Simulation summary

an isolated pair of neutral Ni and Hg atoms (lowest electronic state found) was studied in scalar-relativistic r2SCAN, where its highest occupied orbital energy (0.8 Å apart) equals -4.75 eV, its highest occupied orbital energy (0.9 Å apart) equals -4.45 eV, its highest occupied orbital energy (1 Å apart) equals -4.67 eV, its highest occupied orbital energy (1.1 Å apart) equals -4.53 eV, its highest occupied orbital energy (1.2 Å apart) equals -4.19 eV and its highest occupied orbital energy (1.3 Å apart) equals -4.22 eV.